Calculated properties

1. AuNO2F6 (P2/m): rVV10 lowest ω_opt(Γ) (< 0 if imaginary) 18.78 cm^-1
2. Ti2LiAs3 (P-4m2, #115): DFT (PBEsol) elastic constant C33 171.0 GPa, elastic constant C44 24.25 GPa, ν (Hill average) 0.315, longitudinal wave velocity of the polycrystalline aggregate 5.405 km s⁻¹, transverse sound velocity vt of the polycrystalline aggregate 2.806 km s⁻¹, θD from the mean sound velocity 372.4 K
3. Cu2TiCaGe (I-4m2, #119): HSE06 hybrid DFT density of states within about 0.2 eV of the Fermi energy 0.309 states/eV per atom, Voigt–Reuss–Hill shear modulus 39.83 GPa, modulus of elasticity (Hill average) 103.1 GPa, elastic constant C11 126.9 GPa, elastic constant C12 75.00 GPa, elastic constant C13 57.85 GPa
4. Ga3InS2Te4 (P1, #1): DFT-LDA (remark: doubtful: it includes the strain energy of another functional's geometry) energy relative to the composition-weighted average of Ga2STe2 and In2STe2 in their Cc forms 2.263 meV/atom
5. GaAg2Y2 (Cmmm, #65): r2SCAN+rVV10 E_f -0.41 eV per atom
6. NbTa2C2Si (I4mm, #107): MS0 mean atomic volume 14.0 Å3/atom
7. In2BiPO8 (Immm): vdW-DF2 theoretical band gap Eg 0.00 eV
8. gamma-trigermanium tetranitride (Fd-3m, #227), uniaxially strained by +1% along [001]: Hartree-Fock lowest ω_opt(Γ) (< 0 if imaginary) 164.8 cm^-1